According to one-shot HSE06 on r2SCAN+rVV10 orbitals and geometries, an m-HfO₂ (011) slab in vacuum (P21/c, 16 cation layers) (bare) (remark: not checked against measurements; the k-mesh can miss a band edge) has an ionisation energy (mean of both faces) of 7.11 eV, an electron affinity referenced to the mean vacuum level of the two surfaces of 1.60 eV and a calculated VBM–CBM gap (counting any surface states) of 5.5 eV.